We ran DFT (LDA) on the (11-20) surface of CsMgTlCl6 in P312 (9.9 Å film) (remark: doubtful: it includes the strain energy of another functional's geometry) and found that its surface formation energy is 0.3 J/m^2.

We ran DFT (LDA) on CuAu2Ti (110) in No. 123 (8.4 Å thick film) (remark: doubtful: it includes the strain energy of another functional's geometry) and found that its surface formation energy is 1.7 J/m^2.

We ran SG4 on NiRb2Br4Cl2 (101) in No. 139 (17.3 Å thick film) (remark: doubtful: it includes the strain energy of another functional's geometry) and found that its surface formation energy is 0.1 J/m^2.

When InNb5 (101) in No. 123 (9.6 Å thick film) is calculated with HISS (remark: doubtful: it includes the strain energy of another functional's geometry), the surface formation energy is 2.3 J/m^2.

We ran hybrid DFT (HSE06) on GaZn2Y3 (110) in No. 123 (5.0 Å thick film) (remark: doubtful: it includes the strain energy of another functional's geometry) and found that its surface formation energy is 1.2 J/m^2.

When AgAuSr (11-20) in No. 187 (4.7 Å thick film) is calculated with DFT (LDA), the surface formation energy is 1.2 J/m^2.

We ran MACE-MPA-0 (machine-learned potential) on GaLa3O (110) in No. 123 (5.3 Å thick film) and found that its surface formation energy is 0.6 J/m^2.

When the (110) surface of La8AgCu2 in C2/m (9.9 Å film) is calculated with DFT (PBEsol), the surface formation energy is 1.0 J/m^2.

We ran vdW-DF-cx on Zn3Mo (111) in No. 221 (11.0 Å thick film) (remark: doubtful: it includes the strain energy of another functional's geometry) and found that its surface formation energy is 2.2 J/m^2.

We ran DFT (LDA) on MoZrGe (100) in No. 62 (10.5 Å thick film) (remark: doubtful: it includes the strain energy of another functional's geometry) and found that its surface formation energy is 3.0 J/m^2.

When the (11-20) surface of MgCd3S2Se2 in R3m (10.5 Å film) is calculated with hybrid DFT (HSE06), the surface formation energy is 0.4 J/m^2.

When the (110) surface of CuBi3O6 in P2/m (12.6 Å film) is calculated with DFT (r2SCAN), the surface formation energy is 0.4 J/m^2.

We ran MACE-MPA-0 (machine-learned potential) on Ni3PtFeMn (110) in No. 99 (5.6 Å thick film) and found that its surface formation energy is 2.0 J/m^2.

When TaZrSi (100) in No. 129 (5.7 Å thick film) is calculated with DFT (PBEsol), the surface formation energy is 2.6 J/m^2.

When Rh3W (100) in No. 59 (4.3 Å thick film) is calculated with DFT (PBEsol), the surface formation energy is 2.7 J/m^2.

We ran PET-OMat-S (machine-learned potential) on Rh3Y2Si (10-10) in No. 194 (9.5 Å thick film) and found that its surface formation energy is 1.4 J/m^2.

We ran MACE-MPA-0 (machine-learned potential) on the (110) surface of PtGe2 in Fm-3m (10.6 Å film) and found that its surface formation energy is 0.8 J/m^2.

When Pt3Rb2S4 (110) in No. 69 (11.0 Å thick film) is calculated with HISS+SOC (remark: doubtful: it includes the strain energy of another functional's geometry), the surface formation energy is 1.1 J/m^2.

We ran DFT (r2SCAN) on Pb3Li8 (110) in No. 12 (8.1 Å thick film) and found that its surface formation energy is 0.8 J/m^2.

We ran hybrid DFT (HSE06) on the (110) surface of MgZr3Ti2 in P4/mmm (8.5 Å film) (remark: doubtful: it includes the strain energy of another functional's geometry) and found that its surface formation energy is 1.6 J/m^2.

We ran DFT (PBEsol) on β-Sr2GeN2 (110) (9.7 Å thick film) and found that its surface formation energy is 0.8 J/m^2.

We ran PET-OMat-S (machine-learned potential) on PtIrW2 (110) in No. 123 (3.9 Å thick film) and found that its surface formation energy is 2.8 J/m^2.

When the (100) surface of AcHO2 in P21 (12.7 Å film) is calculated with HISS (remark: doubtful: it includes the strain energy of another functional's geometry), the surface formation energy is 0.5 J/m^2.

We ran PET-MAD-S 1.6+D3(BJ) (machine-learned potential) on ScYN2 (10-10) in No. 166 (3.8 Å thick film) and found that its surface formation energy is 2.2 J/m^2.

When NiSc3C4 (100) in No. 71 (8.5 Å thick film) is calculated with MACE-MPA-0 (machine-learned potential), the surface formation energy is 2.0 J/m^2.

We ran HSE03 on the (010) surface of Ag2H2F5 in Immm (9.6 Å film) (remark: doubtful: it includes the strain energy of another functional's geometry) and found that its surface formation energy is 0.1 J/m^2.

When the (010) surface of Ba2AuCu in Amm2 (9.1 Å film) is calculated with hybrid DFT (HSE06) (remark: doubtful: it includes the strain energy of another functional's geometry), the surface formation energy is 0.5 J/m^2.

We ran DFT (LDA) on CuCaAs (10-10) in No. 189 (5.8 Å thick film) (remark: doubtful: it includes the strain energy of another functional's geometry) and found that its surface formation energy is 1.2 J/m^2.

When the (010) surface of CsTlCu2Cl4 in I222 (7.9 Å film) is calculated with DFT (LDA) (remark: doubtful: it includes the strain energy of another functional's geometry), the surface formation energy is 0.2 J/m^2.

When β-potassium borohydride (100) (11.6 Å thick film) is calculated with MACE-MPA-0 (machine-learned potential), the surface formation energy is 0.3 J/m^2.

When VZnLa2O6 (11-20) in No. 148 (8.4 Å thick film) is calculated with DFT (r2SCAN), the surface formation energy is 1.0 J/m^2.

When the (100) surface of TiTaMo4 in Cmmm (8.9 Å film) is calculated with DFT (r2SCAN), the surface formation energy is 2.8 J/m^2.